compound & symmetry & functional & calculated gap at the face [eV] \\
\hline
triclinic Sc4Hf3O12 & P-1, #2 & a search for surface states (r2SCAN) & 4.47 \\
orthorhombic ZnBeSi2N4 & Pmc21, #26 & a search for surface states (r2SCAN) & 3.66 \\